Simulation summary

According to MACE-MPA-0 (machine-learned potential), a neutral Ge vacancy in GeSi4C [P3m1] (24-atom cell, from the pure elements) has a defect formation energy of 0.61 eV.